{"formula": "GeLi2O3", "sg": "Cc", "xc": "rigid-ion Morse (force field)", "remark": "without LO-TO splitting", "highest optical phonon frequency at Γ [cm-1]": 897}